Crystal & Space group & Method & Computed direct band gap [eV] \\
\hline
cubic nitrogen(IV) oxide & Im$\bar{3}$ & CAM-B3LYP & 7.592 \\
BiSb$_{5}$Te$_{9}$ & P3m1 & HSEsol & 0.436 \\